First-principles data

| formula | case | functional | remark | log10 D (cm²/s) at 100 °C, EF at the CBM, with trapping in charge state 0 | log10 D (cm²/s) at 200 °C, EF at the CBM, with trapping in charge state 0 | log10 D (cm²/s) at 300 °C, EF at the CBM, with trapping in charge state 0 | log10 D (cm²/s) at 400 °C, EF at the CBM, with trapping in charge state 0 |
|---|---|---|---|---|---|---|---|
| an O vacancy in amorphous InGaZnO4 (cooled at 3 K/ps) | mean over samples | DD-PBE0 + transition-state theory with r²SCAN prefactors | a learned potential made the glass; not checked against measurements | -27.1 | -21.4 | -17.6 | -15.0 |